DFT results

| Compound | Symmetry | Case | Theory | Remark | Surface formation energy [J/m^2] |
|---|---|---|---|---|---|
| NaCdP | P63/mmc, No. 194 | (10-11) surface plane | DFT (r2SCAN) | - | 0.5 |
| Cr4CH2 | Pbam, No. 55 | (101) surface plane | DFT (r2SCAN) | - | 1.9 |
| NiMnAl2O6 | R3 | (10-14) surface | DFT (r2SCAN) | may be polar | 2.0 |
| NiAl2GeO6 | R3, No. 146 | (0001) surface plane | DFT (r2SCAN) | - | 1.8 |
| CsFeMoO5 | Pna21, No. 33 | (100) surface plane | DFT (r2SCAN) | - | 0.3 |
| Ge3N4 | P-43m | (111) surface | DFT (r2SCAN) | may be polar | 1.8 |
| Nd2AlMoO6 | P21/c | (111) surface | DFT (r2SCAN) | - | 1.5 |
| Li5NiN2 | P6/mmm, No. 191 | (21-30) surface plane | DFT (r2SCAN) | - | 0.7 |
| Mn2Ga3 | P4/mmm, No. 123 | (102) surface plane | DFT (r2SCAN) | - | 1.1 |
| ZrNb3Mn8 | Cm, No. 8 | (001) surface plane | DFT (r2SCAN) | - | 2.4 |
| Zr2TaNb2Mn6Fe2Al2 | I-4, No. 82 | (130) surface plane | DFT (r2SCAN) | - | 2.3 |
| HfNbMn3Al | P63mc | (11-21) surface | DFT (r2SCAN) | - | 2.3 |
| GaVO4 | P3121, No. 152 | (01-11) surface plane | DFT (r2SCAN) | - | 0.8 |
| gamma-CuBr | F-43m | (100) surface | DFT (r2SCAN) | - | 0.1 |
| Mn2Co4SiP | P4/mmm | (001) surface | DFT (r2SCAN) | - | 2.2 |
| RbOCN | Pbcm, No. 57 | (010) surface plane | r2SCAN+rVV10 | - | 0.3 |